{"formula": "monoclinic Mo2PtAs", "sg": "C2/m", "case": "(110) slab", "xc": "r2SCAN", "adsorption energy of O by r2SCAN [eV]": -1.25}
{"formula": "hexagonal Ti2InN", "sg": "P63/mmc", "xc": "r2SCAN+rVV10", "energy of formation [eV/atom]": -1.3}
{"formula": "orthorhombic BiCd2O2(AsO4)", "sg": "Cmc21", "xc": "DD-r2SCANH with spin-orbit coupling", "excess of the least direct gap over the band gap by DD-r2SCANH [eV]": 0.00}
{"formula": "tetragonal Ga2SiS", "sg": "I-42d", "case": "point defect P_S", "xc": "r2SCAN, against HSE06's band edges", "defect's acceptor level, above the valence-band top [eV]": 0.15, "defect's deepest level, from the nearer band edge [eV]": 0.15}
{"formula": "Y2ZnAl3", "sg": "Fmmm", "xc": "r2SCAN", "volume [Å³/atom]": 21}
{"formula": "tetragonal LiCuIn4", "sg": "I4/mcm", "case": "(001) slab", "xc": "r2SCAN", "surface energy [J/m2]": 0.5}
{"formula": "TaON", "sg": "I41md", "xc": "r2SCAN+rVV10", "shear modulus [GPa]": 73, "Young's modulus [GPa]": 198}
{"formula": "tetragonal Ti5Te4", "sg": "I4/m", "xc": "r2SCAN+rVV10", "energy of formation [eV/atom]": -0.8}
{"formula": "cubic KBaRhH6", "sg": "F-43m", "xc": "HSE06", "computed least direct gap [eV]": 4.32}
{"formula": "WPd2", "sg": "Immm", "xc": "r2SCAN", "net moment [μB/atom]": 0.0}
{"formula": "orthorhombic K2ZnTe2", "sg": "Ibam", "xc": "HSE06", "volume [Å³/atom]": 36}
{"formula": "monoclinic LiCa2Ge2", "sg": "C2/m", "xc": "r2SCAN", "bulk modulus [GPa]": 43}
{"formula": "tetragonal Fe4Si", "sg": "I4/m", "case": "point defect V_Fe^{0}, Fe-rich", "xc": "r2SCAN", "defect formation energy [eV]": 1.0}
{"formula": "Ga5As3Te3", "sg": "Pmm2", "xc": "HSE06 with spin-orbit coupling where it matters, averaged at 300 K, over all directions", "mean hole mass in HSE06 [mₑ]": 0.44}
{"formula": "two-layer pseudowollastonite (CaSiO3)", "sg": "C2/c", "experimental value": "density 2.9 g/cm³ (pseudowollastonite)", "xc": "r2SCAN", "density [g/cm³]": 2.92, "energy above competing phases [meV/atom]": 17, "cohesive energy [eV/atom]": 6.31}
{"formula": "triclinic Ag7V18O48", "sg": "P1", "xc": "r2SCAN+U", "remark": "the magnetic order is undecided", "largest atomic moment [μB]": 0.55, "magnetisation [T]": 0.01, "lead of parallel spins over the best other order [meV per magnetic atom]": 0.0}